DFT results

Within PBEsol on rescaled r²SCAN geometries, the interstitial-substitutional N-S pair (S on the Cu site) in Cu (space group No. 225) (supercell: 108 sites, separation: 3.36 Å, shared host neighbors: none, Cu neighbors of N: 6) (remark: not checked against measurements) is found to have a binding energy (positive for attraction) of 0.136 eV.